formula & symmetry & system & theory & remark & magnetic moment per atom [μB per atom] \\
\hline
O4 Ta1 Ti1 & #14 & (001) surface plane, 10.1 Å thick & HSE12s & - & 0.2 \\
CoPtCu4 & P-3m1 & - & LDA & - & 0.2 \\
Co1 Ni2 Zn1 & #139 & (100) surface plane, 7.1 Å thick & r²SCAN & - & 0.7 \\
Co1 Rh2 Ti2 Zr1 & #107 & - & PBEsol & - & 0.0 \\
F6 Ni1 Sn2 & #147 & nanosheet, N = 2 layers & rVV10 & - & 0.2 \\
AlB2-type chromium diboride & - & (10-11) surface plane, 9.6 Å thick & TM & - & 0.0 \\
Co3 Ni3 Pt1 & #176 & (0001) surface plane, 6.1 Å thick & r²SCAN & - & 1.2 \\
Cr2AlC & R-3m & (11-20) surface, 5.6 Å film & LDA & - & 0.8 \\
SmH2 (samarium dihydride) & #225 & (111) surface plane, 9.4 Å thick & PBEsol & - & 2.0 \\
gamma-lithium iron(III) oxide & #141 & - & r²SCAN & - & 1.2 \\
Co4Pd & P-3m1 & (10-11) surface, 8.8 Å film & LDA & - & 1.4 \\
Ho2 O2 Sb1 & #139 & - & PBEsol+SOC & - & 1.5 \\
Co1 Ni4 Pt4 & #139 & - & HISS & - & 0.8 \\
Mn2AuN & R-3m & - & PBEsol+SOC & - & 1.1 \\
Fe3 Pt1 & #194 & (0001) surface plane, 14.9 Å thick & PBEsol & - & 2.1 \\
Al5 Co1 Ni1 & #8 & - & optB88-vdW & - & 0.1 \\
Ca2 Ni9 Sr1 & #166 & - & PBEsol & - & 0.2 \\
Al5 Co2 Ni2 Rh1 & #123 & - & r²SCAN & - & 0.1 \\
Fe4Rh5Zn & P4/mmm & (110) surface, 8.4 Å film & HSE06 & - & 1.8 \\
Fe2Co2Pd & - & (101) film, about 11 Å thick (on the ordered crystal's own axes), with Mn for the outermost Co & LDA & - & 2.0 \\
Ag2Cu2TeO6 & C2/m & - & HSEsol & not the ground state & 0.2 \\
Fe1 Pd8 & #139 & (100) surface plane, 8.2 Å thick & HSE06 & - & 0.8 \\
Mn1 Ni9 Pt2 & - & (0001)-oriented film, slab thickness ca. 12 Å, Miller indices {111} referred to the underlying cubic lattice & r²SCAN & - & 1.0 \\
Co3 Fe4 Ni2 Pt1 & #99 & (110) surface plane, 4.0 Å thick & PBEsol & doubtful & 1.8 \\